Simulation summary

According to r2SCAN on r2SCAN+rVV10 geometries, a substrate-free film of 10 cation planes cut parallel to (110) from a halite-type AlN crystal (Fm-3m) (2×2 slab model with a 46 Å² cross section, 2 H2O added to each of its two faces) (remark: the same calculation in r2SCAN+rVV10 missed its lab check) has an E_surf (mean of both faces, relative to the crystal and free H2O at 0 K) of 0.3 J m⁻² and an adsorption energy per H2O relative to the bare film (negative if favorable) of -4.655 eV. According to transition-state theory on RPBE//r2SCAN+rVV10, the reaction Br* + H* → HBr(g) (recombinative desorption) at facing atoms of two dimer rows (Ge-Br and Ge-H) on otherwise H-covered Ge(001)-2×1 (2.56 nm² cell) (remark: r2SCAN+rVV10 missed its lab check on barriers; a spin crossing wasn't calculated) has a log₁₀ of the first-order rate constant for barrier crossing at 300 °C, in s⁻¹ of -4.9, a log₁₀ of the first-order rate constant for barrier crossing at 400 °C, in s⁻¹ of -2.2 and a log₁₀ of the first-order rate constant for barrier crossing at 500 °C, in s⁻¹ of -0.2. According to r2SCAN ΔSCF, a Zn atom (neighbours O at 1.85, 1.90, 2.03 and 2.31 Å; nearest metal Zn at 2.82 Å; 2.3 Å from the defect) at an O vacancy (charge +2; the missing O was bonded to 1 Ga and 2 Zn; nearest metals Zn at 2.3 Å, Zn at 2.6 Å, Ga at 2.9 Å, Zn at 3.1 Å and Zn at 3.1 Å) in amorphous Ga-Zn oxide (Ga:Zn = 1:2) (remark: not checked against measurements; a learned potential made the glass; without the cell's charged background, about 0.2 eV higher per unit of positive charge) has an EB(Zn 2p) − ⟨EB(Zn 2p, defect-free film)⟩ of 0.56 eV. According to RPBE at r2SCAN's lattice, a C–vacancy defect pair (C_As–Va_As) in gallium arsenide (charge 0, C1 symmetry, local vibrational mode: the 2nd highest of 3) has an ω_harm (64-site cell, 1 k-point) of 569 cm⁻¹.